Computed values

With B2GP-PLYP-D3(BJ)//ωB97X-D3(BJ), we obtain for the gas-phase dissociative electron attachment e⁻ + AlMe2(NHMe) → AlMe(NHMe)⁻ + CH3 (remark: not checked against measurements) a thermochemical threshold energy at 0 K of 2.60 eV.
With HSE06-D3(BJ)//r2SCAN+rVV10 with a ωB97M-V cluster correction, we obtain for the etch step (*O)3SiBr + HF(g) + H2O(g) → (*O)2SiBrF + *OH + H2O(g) (HF breaking the Si-O back bond, with H2O as the proton's relay) on (101) surface of α-cristobalite SiO2 with a single-silanol density of 4.9 nm⁻² (1.63 nm² surface cell) (remark: not checked against measurements; a better way to the gas may need less) a desorption energy of the gaseous product of 0.69 eV.
With ωB97M-V//PBE0-D3(BJ), we obtain for the gas-phase reaction [GaMe2Cl]2 → 2 GaMe2Cl a dissociation enthalpy at 298 K of 107.7 kJ/mol, a Gibbs energy of reaction at 298 K and 1 bar of 54 kJ/mol, a Gibbs energy of reaction at 500 K and 1 bar of 17 kJ/mol and a Gibbs energy of reaction at 700 K and 1 bar of -19 kJ/mol.
Calculations on interstitial H diffusion in palladium (space group Fm-3m, No. 225) (over-barrier hopping only) with PBEsol + harmonic transition-state theory on rescaled r2SCAN geometries and vibrations (remark: the same calculation in r2SCAN missed its lab check on activation energies; run without spin, though r2SCAN would give the crystal moments) yield a log10 of the diffusivity in m²/s (100 °C) of -12.0, a log10 of the diffusivity in m²/s (400 °C) of -9.8, a log10 of the diffusivity in m²/s (800 °C) of -8.9, an activation energy of diffusion (Arrhenius slope at 400 °C) of 0.34 eV and a log10 of the diffusion prefactor D0 in m²/s (400 °C) of -7.3.